Calculated properties

When a (001)-oriented Mo4Cu2Sr3O16 surface (space group P-1, no. 2) is calculated with r2SCAN (remark: on (001), S next to Cu, H to O), the dissociation barrier of adsorbed H2S (r2SCAN) is 0.22 eV, the energy of the H2S dissociation transition state with the r2SCAN functional is -0.5 eV and the EFS(H2S dissociation, adjacent fragments, r²SCAN) is -0.57 eV.